First-principles data

With transition-state theory on ωB97M-V//PBE0-D3(BJ), we obtain for the gas-phase reaction Sn(NiPr2)4 → SnH(NiPr2)3 + iPrN=CMe2 (remark: not checked against measurements) a log10 of the high-pressure-limit rate constant in s⁻¹ at 200 °C of -14.3, a log10 of the high-pressure-limit rate constant in s⁻¹ at 300 °C of -9.4 and a log10 of the high-pressure-limit rate constant in s⁻¹ at 400 °C of -6.0.

Calculations on the gas-phase reaction AlCl2(OiPr) → AlCl2(OH) + propene with transition-state theory on ωB97M(2)//PBE0-D3(BJ) (remark: not checked against measurements) yield a log10 of the high-pressure-limit rate constant in s⁻¹ at 200 °C of -13.6, a log10 of the high-pressure-limit rate constant in s⁻¹ at 300 °C of -8.7 and a log10 of the high-pressure-limit rate constant in s⁻¹ at 400 °C of -5.3.

With transition-state theory on r2SCAN-D4//PBE0-D3(BJ), we obtain for the gas-phase reaction MoHCl3(thf)2 → MoCl2(thf)2 + HCl (thf: tetrahydrofuran) (remark: not checked against measurements; the products need a change of spin) a log10 of the high-pressure-limit rate constant in s⁻¹ at 200 °C of -10.2, a log10 of the high-pressure-limit rate constant in s⁻¹ at 300 °C of -6.0 and a log10 of the high-pressure-limit rate constant in s⁻¹ at 400 °C of -3.0.

With transition-state theory on ωB97M(2)//PBE0-D3(BJ), we obtain for the gas-phase reaction SnH3(NHtBu) → SnH3(NH2) + Me2C=CH2 (remark: not checked against measurements) a log10 of the high-pressure-limit rate constant in s⁻¹ at 200 °C of -17.3, a log10 of the high-pressure-limit rate constant in s⁻¹ at 300 °C of -12.0 and a log10 of the high-pressure-limit rate constant in s⁻¹ at 400 °C of -8.2.

Calculations on the gas-phase reaction SnH3(iBu) → SnH2 + isobutane with transition-state theory on CCSD(T)//PBE0-D3(BJ) (remark: not checked against measurements) yield a log10 of the high-pressure-limit rate constant in s⁻¹ at 200 °C of -10.6, a log10 of the high-pressure-limit rate constant in s⁻¹ at 300 °C of -6.4 and a log10 of the high-pressure-limit rate constant in s⁻¹ at 400 °C of -3.5.

With transition-state theory on ωB97M(2)//PBE0-D3(BJ), we obtain for the gas-phase reaction Mg(iPr)2 → MgH(iPr) + propene (remark: not checked against measurements) a log10 of the high-pressure-limit rate constant in s⁻¹ at 200 °C of -2.4, a log10 of the high-pressure-limit rate constant in s⁻¹ at 300 °C of 0.3 and a log10 of the high-pressure-limit rate constant in s⁻¹ at 400 °C of 2.3.

With transition-state theory on ωB97M-V//PBE0-D3(BJ), we obtain for the gas-phase reaction SiF3(O2CH) → SiHF3 + CO2 (remark: not checked against measurements) a log10 of the high-pressure-limit rate constant in s⁻¹ at 200 °C of -13.2, a log10 of the high-pressure-limit rate constant in s⁻¹ at 300 °C of -8.6 and a log10 of the high-pressure-limit rate constant in s⁻¹ at 400 °C of -5.4.

With transition-state theory on r2SCAN-D4//PBE0-D3(BJ), we obtain for the gas-phase reaction GaCl2(OiPr) → GaCl2(OH) + propene (remark: not checked against measurements) a log10 of the high-pressure-limit rate constant in s⁻¹ at 200 °C of -10.6, a log10 of the high-pressure-limit rate constant in s⁻¹ at 300 °C of -6.3 and a log10 of the high-pressure-limit rate constant in s⁻¹ at 400 °C of -3.3.

Calculations on the gas-phase reaction Si(NEt2)(OMe)3 → Si(NHEt)(OMe)3 + C2H4 with transition-state theory on r2SCAN-D4//PBE0-D3(BJ) (remark: not checked against measurements) yield a log10 of the high-pressure-limit rate constant in s⁻¹ at 200 °C of -17.8, a log10 of the high-pressure-limit rate constant in s⁻¹ at 300 °C of -12.4 and a log10 of the high-pressure-limit rate constant in s⁻¹ at 400 °C of -8.5.

Calculations on the gas-phase reaction MoO(NMe2)4 → Mo(O)H(NMe2)3 + MeN=CH2 with transition-state theory on ωB97M-V//PBE0-D3(BJ) (remark: not checked against measurements) yield a log10 of the high-pressure-limit rate constant in s⁻¹ at 200 °C of -6.7, a log10 of the high-pressure-limit rate constant in s⁻¹ at 300 °C of -3.4 and a log10 of the high-pressure-limit rate constant in s⁻¹ at 400 °C of -1.0.

Calculations on the gas-phase reaction Si(NEtMe)(OMe)3 → Si(NHMe)(OMe)3 + C2H4 with transition-state theory on ωB97M-V//PBE0-D3(BJ) (remark: not checked against measurements) yield a log10 of the high-pressure-limit rate constant in s⁻¹ at 200 °C of -18.9, a log10 of the high-pressure-limit rate constant in s⁻¹ at 300 °C of -13.3 and a log10 of the high-pressure-limit rate constant in s⁻¹ at 400 °C of -9.3.

Calculations on the gas-phase reaction BiH2(NMe2) → BiH3 + MeN=CH2 with transition-state theory on PBE0-D3(BJ) (remark: not checked against measurements) yield a log10 of the high-pressure-limit rate constant in s⁻¹ at 200 °C of -15.3, a log10 of the high-pressure-limit rate constant in s⁻¹ at 300 °C of -10.3 and a log10 of the high-pressure-limit rate constant in s⁻¹ at 400 °C of -6.7.

Calculations on the gas-phase reaction AlCl2(NHtBu) → AlCl2(NH2) + Me2C=CH2 with transition-state theory on PBE0-D3(BJ) (remark: not checked against measurements) yield a log10 of the high-pressure-limit rate constant in s⁻¹ at 200 °C of -18.1, a log10 of the high-pressure-limit rate constant in s⁻¹ at 300 °C of -12.5 and a log10 of the high-pressure-limit rate constant in s⁻¹ at 400 °C of -8.5.

With transition-state theory on ωB97M-V//PBE0-D3(BJ), we obtain for the gas-phase reaction Hf(NHMe)(NMe2)3 → HfH(NMe2)3 + HN=CH2 (remark: not checked against measurements; the saddle lies below the separated products) a log10 of the high-pressure-limit rate constant in s⁻¹ at 200 °C of -7.3, a log10 of the high-pressure-limit rate constant in s⁻¹ at 300 °C of -3.8 and a log10 of the high-pressure-limit rate constant in s⁻¹ at 400 °C of -1.3.

With transition-state theory on ωB97M-V//PBE0-D3(BJ), we obtain for the gas-phase reaction BH2F → BH + HF (remark: not checked against measurements; the saddle lies below the separated products) a log10 of the high-pressure-limit rate constant in s⁻¹ at 200 °C of -38.6, a log10 of the high-pressure-limit rate constant in s⁻¹ at 300 °C of -29.3 and a log10 of the high-pressure-limit rate constant in s⁻¹ at 400 °C of -22.8.

With transition-state theory on r2SCAN-D4//PBE0-D3(BJ), we obtain for the gas-phase reaction SnCl3(OEt) → SnHCl3 + MeCHO (remark: not checked against measurements) a log10 of the high-pressure-limit rate constant in s⁻¹ at 200 °C of -7.8, a log10 of the high-pressure-limit rate constant in s⁻¹ at 300 °C of -4.1 and a log10 of the high-pressure-limit rate constant in s⁻¹ at 400 °C of -1.4.

Calculations on the gas-phase reaction GeCl3(OiPr) → GeCl3(OH) + propene with transition-state theory on ωB97M-V//PBE0-D3(BJ) (remark: not checked against measurements) yield a log10 of the high-pressure-limit rate constant in s⁻¹ at 200 °C of -11.2, a log10 of the high-pressure-limit rate constant in s⁻¹ at 300 °C of -6.8 and a log10 of the high-pressure-limit rate constant in s⁻¹ at 400 °C of -3.7.

With transition-state theory on r2SCAN-D4//PBE0-D3(BJ), we obtain for the gas-phase reaction Li(OEt) → Li(OH) + C2H4 (remark: not checked against measurements) a log10 of the high-pressure-limit rate constant in s⁻¹ at 200 °C of -12.7, a log10 of the high-pressure-limit rate constant in s⁻¹ at 300 °C of -8.1 and a log10 of the high-pressure-limit rate constant in s⁻¹ at 400 °C of -4.9.

Calculations on the gas-phase reaction GaEt3 → GaHEt2 + C2H4 with transition-state theory on r2SCAN-D4//PBE0-D3(BJ) (remark: not checked against measurements) yield a log10 of the high-pressure-limit rate constant in s⁻¹ at 200 °C of -1.5, a log10 of the high-pressure-limit rate constant in s⁻¹ at 300 °C of 1.0 and a log10 of the high-pressure-limit rate constant in s⁻¹ at 400 °C of 2.8.

With transition-state theory on r2SCAN-D4//PBE0-D3(BJ), we obtain for the gas-phase reaction SiMe3(StBu) → SiMe3(SH) + Me2C=CH2 (remark: not checked against measurements) a log10 of the high-pressure-limit rate constant in s⁻¹ at 200 °C of -7.8, a log10 of the high-pressure-limit rate constant in s⁻¹ at 300 °C of -3.9 and a log10 of the high-pressure-limit rate constant in s⁻¹ at 400 °C of -1.2.

With transition-state theory on ωB97M-V//PBE0-D3(BJ), we obtain for the gas-phase reaction Hf(MeCp)(OiPr)3 → Hf(MeCp)H(OiPr)2 + Me2CO (remark: not checked against measurements; the saddle lies below the separated products) a log10 of the high-pressure-limit rate constant in s⁻¹ at 200 °C of -8.5, a log10 of the high-pressure-limit rate constant in s⁻¹ at 300 °C of -4.8 and a log10 of the high-pressure-limit rate constant in s⁻¹ at 400 °C of -2.2.

Calculations on the gas-phase reaction As(NEt2)3 → AsH(NEt2)2 + EtN=CHMe with transition-state theory on ωB97M(2)//PBE0-D3(BJ) (remark: not checked against measurements) yield a log10 of the high-pressure-limit rate constant in s⁻¹ at 200 °C of -21.3, a log10 of the high-pressure-limit rate constant in s⁻¹ at 300 °C of -15.2 and a log10 of the high-pressure-limit rate constant in s⁻¹ at 400 °C of -10.9.

With transition-state theory on ωB97M(2)//PBE0-D3(BJ), we obtain for the gas-phase reaction Ga(NiPr2)3 → GaH(NiPr2)2 + iPrN=CMe2 (remark: not checked against measurements) a log10 of the high-pressure-limit rate constant in s⁻¹ at 200 °C of -4.8, a log10 of the high-pressure-limit rate constant in s⁻¹ at 300 °C of -1.7 and a log10 of the high-pressure-limit rate constant in s⁻¹ at 400 °C of 0.5.

Calculations on the gas-phase reaction TaEt5 → TaHEt4 + C2H4 with transition-state theory on ωB97M(2)//ωB97M-V (remark: not checked against measurements; the saddle lies below the separated products) yield a log10 of the high-pressure-limit rate constant in s⁻¹ at 200 °C of 1.8, a log10 of the high-pressure-limit rate constant in s⁻¹ at 300 °C of 3.7 and a log10 of the high-pressure-limit rate constant in s⁻¹ at 400 °C of 5.1.